HSE06 run on interstitial oxygen near the interface between amorphous HfO2 and the underlying amorphous InGaZn4O7, within amorphous InGaZn4O7, 0.5 Å off interface 1, attached to 2 O in charge state q = +2, to 2 Hf and 1 Zn in charge state q = -2 (remark: one site in one model; a metastable level; includes a wider rearrangement of the stack; the defect moves or rebonds away from this site; this method missed its lab check) finished: trap energy E_T − E_V for the -1/-2 transition, with respect to the a-InGaZn4O7 valence band = 1.71 eV, trap depth below the conduction band of amorphous InGaZn4O7, -1/-2 transition = 0.77 eV, trap energy E_T − E_V for the -1/-2 transition, with respect to the a-HfO2 valence band = 1.45 eV, trap depth below the conduction band of amorphous HfO2, -1/-2 transition = 4.11 eV